{"compound": "luzonite AlAs₄Ga₃", "system": "Al-site La, alloy with an ordered atomic arrangement", "method": "r2SCAN meta-GGA", "remark": "this charge state isn't settled", "nearest-neighbour La–As distance, charge state +1 [Å]": 2.79, "La dopant offset from the lattice site at q = +1 [Å]": 0.74, "nearest-neighbour La–As distance, charge state 0 [Å]": 2.78, "La dopant offset from the lattice site at q = 0 [Å]": 1.12}